Calculated properties

A neutral molybdenum-site vacancy (V_Mo) (site 3 of 3) in Mo₃WS₆Se₂ (No. 156) (36-atom supercell) was studied in PBE+D3(BJ), where its mean radial shift ⟨Δr⟩ of the defect's first neighbours (negative if inward) equals -0.028 Å and its maximum change in position of a host atom equals 0.149 Å.
Within optB86b-vdW, antimony incorporated on the tellurium sublattice (Sb_Te) (next to 3 Mo) in MoNbTe₄ (No. 187) (+2.4% equibiaxial strain parallel to (0001), Sb doping level 25%) (remark: doubtful) is found to have an electronic DOS in a window of about ±0.4 eV centered on the Fermi energy of 0.842 states/eV per atom.